Computed values

6H-ZnS (space group P63mc), (10-10) surface, 7.7 Å film; PBEsol; ionization potential: 5.11 eV [experiment: ZnS (phase not stated): ionisation energy 7.5 eV]